Simulation summary

Crystal; Space group; System; Functional; Result
MnHgF2; #12; +3% biaxial strain in the (001) plane, other dimensions held; GGA-PBEsol; "mean distance to the nearest neighbour 2.468 Å; shortest distance from Hg to its first shell of neighbours 3.399 Å; longest distance from Hg to its first shell of neighbours 3.649 Å"
V4ZrS10; #164; on the lattice of Hf4ZrS10; rev-vdW-DF2; "mean distance to the nearest neighbour 2.473 Å; mean distance from the V site to its 6 nearest neighbours 2.451 Å"
HfVBr6; #162; spins 120° spiral; rev-vdW-DF2; mean distance to the nearest neighbour 2.609 Å
PtNi3Si4; #36; +0.75% shear strain between [100] and [010]; r2SCAN meta-GGA; "mean distance to the nearest neighbour 2.301 Å; shortest distance from Pt to its first shell of neighbours 2.372 Å; longest distance from Pt to its first shell of neighbours 2.795 Å"
HfPd6Sn; #123; on the lattice of HfRh6Sn; GGA-PBEsol; "mean distance to the nearest neighbour 2.745 Å; mean distance from the Pd site to its 12 nearest neighbours 2.759 Å"
Mg2HgZnS4; I-42m; +0.75% shear strain between [100] and [001]; HSE06 hybrid DFT; "mean distance to the nearest neighbour 2.404 Å; shortest distance from Hg to its first shell of neighbours 2.565 Å; longest distance from Hg to its first shell of neighbours 2.565 Å"
Ru2Co11NiZn2; #139; +2% biaxial strain in the (001) plane, other dimensions held; GGA-PBEsol; "mean distance to the nearest neighbour 2.504 Å; shortest distance from Zn to its first shell of neighbours 2.524 Å; longest distance from Zn to its first shell of neighbours 2.552 Å"
Cd5Zn2Se3Te4; #160; +2.25% shear strain between [1-100] and [11-20]; r2SCAN meta-GGA; "mean distance to the nearest neighbour 2.658 Å; shortest distance from Te to its first shell of neighbours 2.642 Å; longest distance from Te to its first shell of neighbours 2.838 Å"
21H-SiC; -; +2% biaxial strain in the (0001) plane, other dimensions held; HSE06 hybrid DFT; "mean distance to the nearest neighbour 1.895 Å; shortest distance from C to its first shell of neighbours 1.893 Å; longest distance from C to its first shell of neighbours 1.914 Å"
MnTiCl6; R-3; +2.25% shear strain between [11-20] and [0001]; HSE06 hybrid DFT; "mean distance to the nearest neighbour 2.362 Å; shortest distance from Ti to its first shell of neighbours 2.337 Å; longest distance from Ti to its first shell of neighbours 2.342 Å"
HfAu5Zn4; #123; +2% biaxial strain in the (001) plane, other dimensions held; r2SCAN meta-GGA; "mean distance to the nearest neighbour 2.791 Å; shortest distance from Zn to its first shell of neighbours 2.767 Å; longest distance from Zn to its first shell of neighbours 2.802 Å"
V6C3N; #146; on the lattice of Ta6C3N; r2SCAN meta-GGA; "mean distance to the nearest neighbour 2.144 Å; mean distance from the V site to its 4 nearest neighbours 2.182 Å"
Ta3Ru3AgAl; #25; on the lattice of Mo3Ru3AgAl; r2SCAN meta-GGA; "mean distance to the nearest neighbour 2.474 Å; mean distance from the Ta site to its first shell of neighbours 2.772 Å"
HfNbCoSi2; #12; +3% biaxial strain in the (010) plane, other dimensions held; r2SCAN meta-GGA; "mean distance to the nearest neighbour 2.447 Å; shortest distance from Si to its first shell of neighbours 2.236 Å; longest distance from Si to its first shell of neighbours 2.860 Å"
VCu; #123; on the lattice of VPt; r2SCAN meta-GGA; "mean distance to the nearest neighbour 2.686 Å; mean distance from the Cu site to its 12 nearest neighbours 2.708 Å"
SnGe2S4Te2; #8; on the lattice of Ti2SnS4Te2; r2SCAN+rVV10; "mean distance to the nearest neighbour 2.522 Å; mean distance from the Ge site to its first shell of neighbours 2.559 Å"
Ta5W2; C2/m; -1.5% biaxial strain in the (001) plane, other dimensions held; r2SCAN meta-GGA; "mean distance to the nearest neighbour 2.734 Å; shortest distance from W to its first shell of neighbours 2.712 Å; longest distance from W to its first shell of neighbours 2.796 Å"
SrO4; #15; +3.6% shear strain between [100] and [010]; r2SCAN meta-GGA; "mean distance to the nearest neighbour 1.580 Å; shortest distance from Sr to its first shell of neighbours 2.555 Å; longest distance from Sr to its first shell of neighbours 2.990 Å"
MgCdHg2Se4; #99; on the lattice of MgCdHg2S4; r2SCAN meta-GGA; "mean distance to the nearest neighbour 2.681 Å; mean distance from the Se site to its 6 nearest neighbours 2.729 Å"
MgHg3S4; #12; on the lattice of MgHg3Se4; HSE06 hybrid DFT; "mean distance to the nearest neighbour 2.457 Å; mean distance from the S site to its first shell of neighbours 2.928 Å"
Zr3PdNiCuAl3; #174; +1.5% biaxial strain in the (11-20) plane, other dimensions held; r2SCAN meta-GGA; "mean distance to the nearest neighbour 2.618 Å; shortest distance from Zr to its first shell of neighbours 2.709 Å; longest distance from Zr to its first shell of neighbours 3.131 Å"
Ti3Mo2Cu; #164; on the lattice of Ti3Ni2Cu; r2SCAN meta-GGA; "mean distance to the nearest neighbour 2.566 Å; mean distance from the Mo site to its 11 nearest neighbours 2.705 Å"
Mg4Zn3O7; R-3m; -3% biaxial strain in the (0001) plane, other dimensions held; r2SCAN meta-GGA; "mean distance to the nearest neighbour 2.063 Å; shortest distance from Zn to its first shell of neighbours 2.094 Å; longest distance from Zn to its first shell of neighbours 2.102 Å"
CsCl-type CoSi; -; +1.6% uniaxial strain along [001], other dimensions held; r2SCAN meta-GGA; "mean distance to the nearest neighbour 2.405 Å; shortest distance from Co to its first shell of neighbours 2.405 Å; longest distance from Co to its first shell of neighbours 2.405 Å"